Simulation summary

GGA-PBEsol gives nickel atoms randomly occupying aluminum lattice sites in aluminum (Al) (No. 225) (12.0 defects per 100 lattice sites) an electronic density of states at the Fermi energy, N(E_F) of 0.40 states/(eV atom).
r2SCAN+rVV10 predicts that the etch step H(g) → H (on the site's neighbour Si), with the surface's Si-Si parted (the first reaction of H• near the Sn-Si back bond of (*Si)2(*SiH)SnH; Sn in place of the reacting Si atom) on Si(100)-2×1 with the dangling bond of every dimer atom saturated by one H (1.18 nm² supercell) has an out-of-plane dipole change per cell with the reaction products still adsorbed (relative to the surface before reaction, positive outwards) of -0.08 e Å.
r2SCAN with half a core hole gives an O atom (neighbours Ga at 1.88 Å (which has 4 O), Ga at 1.92 Å (4 O), Zn at 2.05 Å (4 O), Zn at 2.11 Å (4 O)) in amorphous oxide of Ga and Zn in the atomic ratio 2:1 (quenched structure 6, no defects, broadening of 1 eV, energy axis shifted so the ZnO peak matches experiment) (remark: such values missed their lab check; a learned potential made the glass) an oxygen K-edge XAS onset (0.25 Mb cross-section threshold) of 533.05 eV, an O K-edge absorption centroid position in the 528–548 eV window of 539.23 eV and an O K-edge absorption peak energy (single peak) of 539.0 eV.
r2SCAN with HSE06 band edges + a polaron self-interaction correction predicts that Ba at the Hf position in ordered Hf0.5Zr0.5O2 (No. 2) (atomically ordered alloy) (remark: a charge may not be stable) has a ZPL energy for electron capture by the -1 charge state of 3.74 eV, a relaxation energy for electron capture in charge state -1 of 1.28 eV, an average phonon energy for electron capture in charge state -1 of 70 meV, a Huang–Rhys factor S (lower bound, electron capture, q = -1) of 18.4, a classical energy barrier to non-radiative electron capture by the defect in charge state -1 of 1.18 eV and a luminescence band width at 300 K for capture of an electron by the defect with charge -1 of 0.75 eV.
harmonic transition-state theory on RPBE//rev-vdW-DF2 gives the reaction MoH2(EtCp)2* + O* → MoH2(EtCp)* + cyclo[C(CH2CH3)(O)CHCHCHCH]* on Mo(110) (remark: an adsorbate's ring lies on the surface, and has nearly left its metal; the saddle is only one stage's, and another may be higher; the barrier may be too low, as DFT didn't follow the whole path; DFT didn't follow the whole path) a 200 °C forward rate constant per site at unit coverages, log10(k/s⁻¹) of -9.5, a 300 °C forward rate constant per site at unit coverages, log10(k/s⁻¹) of -5.7 and a 400 °C forward rate constant per site at unit coverages, log10(k/s⁻¹) of -3.0.
PBEsol on HSE06 geometries gives the complex formed by Al at the Hf position and Ta at the Hf position in o-hafnium oxide (No. 29) (charge -1, spin 1/2, about C1 symmetry, nucleus: Hf with 7 O at 2.03 to 2.29 Å, 3.46 Å from the atom with the most spin) (remark: hardly checked against measurements for such a metal; the electron may be partly the host's own; the isotropic part lacks core polarization) an isotropic component of the ¹⁷⁷Hf hyperfine tensor of 5.24 MHz and a ¹⁷⁷Hf anisotropic hyperfine parameter b (A∥ = a + 2b) of 0.29 MHz.
r²SCAN gives an In atom (bonded to 5 O; 3.99 Å from the defect) at interstitial H (charge -1; as H on metal; nearest metals Zn at 1.7 Å, Zn at 1.7 Å, Zn at 2.6 Å, In at 2.6 Å and In at 3.3 Å) in amorphous oxide of In and Zn in the atomic ratio 1:5 (remark: such values missed their lab check, which had only other elements; a learned potential made the glass; usually not the lowest form at this charge) a ¹¹⁵In NMR quadrupolar coupling parameter C_Q of 181 MHz and an electric field gradient asymmetry parameter of 0.32.
RPBE//r2SCAN+rVV10 gives the reaction Sn* + 2 B(CH3)3(g) → [2 B in Sn's place, with 2 CH3 adsorbed]* + Sn(CH3)4(g) at a top Sn atom (originally bonded to 5 O) on bare rutile-phase SnO2(110) slab (surface unit cell of 1.29 nm²) (remark: not checked against measurements; a state may be metastable; sensitive to the slab's thickness) a reaction energy of the conversion of -2.40 eV.